ZB gallium arsenide, Ni_i, total magnetic moment 1 μB for q = +1 and 0 μB for q = 0, metastable configuration at q = 0; HSE06 hybrid DFT (remark: such energies were too low in their lab check); vertical photoluminescence energy for electron capture at charge +1 0.05 eV; vertical photoionization energy for electron emission from charge state 0 0.89 eV; vertical photoluminescence energy for hole capture at charge 0 0.46 eV; vertical photoionisation energy for hole release from charge state +1 1.30 eV
Ir monomer on bare RuO2(110), unreacted with the surface; r²SCAN+rVV10 (remark: this method missed its lab check; rests on an intact structure that is metastable against reacting with the surface; the slab's magnetism may be an artefact); energy released on adsorbing a free atom from vacuum (positive if exothermic) 3.95 eV
amorphous InGaZnO_x (In/Ga/Zn molar ratio 1/1/2), Ga atom (bonded to 4 O; 2.46 Å from the defect) at an O vacancy holding two H (charge +2; as one H on metal and a hydroxyl; the missing O was bonded to 3 In and 1 Zn; nearest metals Zn at 1.9 Å, In at 2.0 Å, In at 2.3 Å, In at 2.9 Å and Zn at 3.7 Å); LAK on r²SCAN geometries (remark: such values missed their lab check; a learned potential made the glass; the sign means little, as η is near 1); ⁷¹Ga C_Q -15.1 MHz
hydroxylated wurtzite ZnO(0001), with 5.6 bridging OH per nm², reaction O-H* + AlCl3 → O-AlCl2* + HCl (first ligand exchange), 1.08 nm² cell; r²SCAN+rVV10 (remark: this method missed its lab check on barriers; the polar slab has an unscreened field); activation energy from an intermediate 2.23 eV; transition-state energy relative to the separated reactants -2.19 eV; reverse activation energy from an intermediate 1.68 eV